Computed values

Crystal, Space group, System, Theory, Remark, Result
Ti6Ga2N, P4/mmm, "neutral Ga vacancy, 36-atom cell", DFT (r2SCAN), -, density of states within about 0.4 eV of the Fermi level 0.945 states/eV per atom
Ag₄Al₃Co, "Pmm2, #25", -, BEEF-vdW, -, density of states within about 0.4 eV of the Fermi level 0.453 states/eV per atom
Sc₅SiTe₅, "P-1, #2", "Se replacing Te (site 3 of 3), 1 out of 15", hybrid DFT (HSE06), -, density of states within about 0.4 eV of the Fermi level 0.247 states/eV per atom
AuSnZr₆, "Pm-3, #200", "Bi replacing Sn, 1 out of 4", r2SCAN+SOC, -, density of states within about 0.4 eV of the Fermi level 0.789 states/eV per atom
Mg3Pd4Al, I4/mmm, "neutral Al vacancy, 32-atom cell", DFT (r2SCAN), -, density of states within about 0.4 eV of the Fermi level 0.349 states/eV per atom
C₈Nb₃TaTi₄, "C2/m, #12", "neutral Nb-site vacancy (site 1 of 2), supercell of 48 atoms", r2SCAN+D3(BJ)-ATM, -, density of states within about 0.4 eV of the Fermi level 0.229 states/eV per atom
L21 AlCo₂Ti, -, "In replacing Al, 1 out of 8", DFT-PBEsol, -, density of states within about 0.4 eV of the Fermi level 0.574 states/eV per atom; spin polarisation near the Fermi level 38.91 %; net spin moment of the cell 7.806 μB; largest spin moment on one atom 0.628 μB
AsSc₃Te₂, "C2/c, #15", -, DFT-PBEsol, -, density of states within about 0.4 eV of the Fermi level 0.540 states/eV per atom
Al₄Rh₃, "R-3m, #166", "neutral Al-site vacancy (13-fold site), supercell of 28 atoms", DFT (r2SCAN), -, density of states within about 0.4 eV of the Fermi level 0.424 states/eV per atom
AlCSc₂Y, "P4/mmm, #123", -, SOGGA, "doubtful: the average over energy may be far from the value at the Fermi level itself, and can even change the other way", density of states within about 0.4 eV of the Fermi level 0.449 states/eV per atom
Cu₂Ga₂HfNi₂Ti, "P-4m2, #115", "neutral Hf-site vacancy, supercell of 32 atoms", DFT (r2SCAN), -, density of states within about 0.4 eV of the Fermi level 0.479 states/eV per atom
Pt₆Zn₅Zr, "Cmmm, #65", -, vdW-DF2, -, density of states within about 0.4 eV of the Fermi level 0.267 states/eV per atom
CaCoGe₂Ni, "I-4m2, #119", -, DFT-PBEsol, -, density of states within about 0.4 eV of the Fermi level 0.651 states/eV per atom; spin polarisation near the Fermi level 2.06 %; largest spin moment on one atom 0.513 μB
Ru, "R-3m, #166", -, rev-vdW-DF2, -, density of states within about 0.4 eV of the Fermi level 0.883 states/eV per atom
MoReS₂Te₂, "P3m1, #156", -, v2-sregTM, -, density of states within about 0.4 eV of the Fermi level 0.493 states/eV per atom
P₂Sb₂ScZr₃, "Cm, #8", -, DFT-PBEsol, -, density of states within about 0.4 eV of the Fermi level 0.497 states/eV per atom
Ag4GeSb3Te8, R-3m, -, hybrid DFT (HSE06), -, density of states within about 0.4 eV of the Fermi level 0.235 states/eV per atom
VCrIr6, P-6m2, "neutral Ir vacancy (site 1 of 2), 24-atom cell", HISS, -, density of states within about 0.4 eV of the Fermi level 0.388 states/eV per atom
Ca₃Ga₃PtSn₂, "P31m, #157", "Bi replacing Sn, 1 out of 6", DFT (r2SCAN), -, density of states within about 0.4 eV of the Fermi level 0.288 states/eV per atom
AgCuGe₂Sr, "I-4m2, #119", -, optB88-vdW, -, density of states within about 0.4 eV of the Fermi level 0.330 states/eV per atom
C₂Hf₅N₄Ti, "P-3m1, #164", "neutral N-site vacancy (site 2 of 2), supercell of 36 atoms", DFT-PBEsol, -, density of states within about 0.4 eV of the Fermi level 0.270 states/eV per atom
Ag₃AuY₄, "P4/mmm, #123", "neutral Ag self-interstitial, supercell of 32 atoms", DFT (r2SCAN), -, density of states within about 0.4 eV of the Fermi level 0.628 states/eV per atom
2H-TaS2, P63/mmc, "Sn substituting for S, 1 in 16", TM, "doubtful: the average over energy may be far from the value at the Fermi level itself, and can even change the other way", density of states within about 0.4 eV of the Fermi level 0.483 states/eV per atom
Sr2ScPt4Zn3, C222, -, r2SCAN+D3(BJ), -, density of states within about 0.4 eV of the Fermi level 0.412 states/eV per atom